Simulation summary

O vacancy with 2 added F atoms near the amorphous HfO$_2$/amorphous InGaZnO$_4$ interface, 2.4 angstroms inside the InGaZnO$_4$ (amorphous) from interface 1 by r²SCAN (remark: one site in one model; includes a wider rearrangement of the stack; a lower structure may be missing; not checked against measurements) => binding energy (positive if bound) relative to 2 separate atoms of interstitial F 5.0 Å into the amorphous InGaZnO4 (Fermi level at the VBM of amorphous InGaZnO4) 1.85 eV, binding energy (positive if bound) relative to 2 separate atoms of interstitial F 5.0 Å into the amorphous InGaZnO4 (Fermi level at mid-gap of amorphous InGaZnO4) 1.85 eV, binding energy (positive if bound) relative to 2 separate atoms of interstitial F 5.0 Å into the amorphous InGaZnO4 (Fermi level at the CBM of amorphous InGaZnO4) 1.85 eV